Simulation summary

## HfZr in P-6m2, -1.5% biaxial strain in the (0001) plane
DFT-PBEsol results
lowest optical phonon at the zone centre (negative if imaginary): 74.41 cm⁻¹

## potassium bismuth oxide (KBiO2) in P4mm, No. 99, with the lattice vectors of AgBiO2
DFT-PBEsol results
calculated smallest direct gap: 1.304 eV